Simulation summary

compound & space group & system & method & remark & result \\
\hline
Be₄Si₃BC₃N(0001) & P6₃mc & - & r²SCAN & may be polar & surface energy σ 1.43 J/m² \\
Ca3Sc8In3Se8S8 & R-3m & (0001) surface & r²SCAN+rVV10 & - & surface energy σ 0.23 J/m² \\
RuTaO₅ & P2₁/c & - & r²SCAN & - & net magnetic moment μ 0.00 μ_B/atom \\
Ir7PtB8Br & Pmmn & (001) surface & r²SCAN & - & E_vac − EF 5.25 eV \\
Zr2MoCN2 & I4/mmm & - & r²SCAN & - & bulk modulus B0 271 GPa \\
MoRe₂Al & Fm-3m & - & r²SCAN & - & ΔHf -0.12 eV atom⁻¹ \\
tetraphosphorus trisulfide diiodide (P₄S₃I₂) & Pnma & (210) face & r²SCAN+rVV10 & - & surface energy σ 0.15 J/m² \\
HfGe₄O₁₀ & C2/m & - & GGA-PBEsol & - & D_calc 6.54 g cm⁻³; energy above the convex hull of competing phases 69 meV/atom \\
Na2Li4VSbS8 & P-42m & - & r²SCAN+rVV10 & - & ΔHf -1.10 eV atom⁻¹ \\
Gd7TiV7SiO32 & Fmm2 & (110) surface & r²SCAN & - & surface energy σ 1.47 J/m² \\
Al₂Cr₃N₆ & P6₃22 & - & r²SCAN & - & modulus of rigidity (G) 212 GPa; modulus of elasticity 499 GPa \\
Hf₃PdSb₇(100) & Pnma & - & the study of adsorption in BEEF-vdW (on RPBE's structures) & - & σ_BEEF-vdW(ΔE_ads(H)) 0.08 eV; σ_BEEF-vdW(ΔE_ads(N)) 0.39 eV; BEEF-vdW ensemble uncertainty in the adsorption energy difference between H and N 0.33 eV \\
Ca₃AlV₁₂O₃₂ & P1 & - & HSE & - & volume 13.4 Å3/atom \\
barium disilicate (BaSi₂O₅) & Cmce & - & r²SCAN & - & net magnetic moment μ 0.00 μ_B/atom \\
L12 TiCo3 & Pm-3m & - & r²SCAN & - & net magnetic moment μ 0.71 μ_B/atom \\
Fe₇Rh₂Ga & P4/mmm & - & r²SCAN & - & D_calc 8.91 g cm⁻³; energy above the convex hull of competing phases -4 meV/atom; atomization energy per atom 4.86 eV atom⁻¹; electronic DOS g(EF) 0.45 per eV per atom \\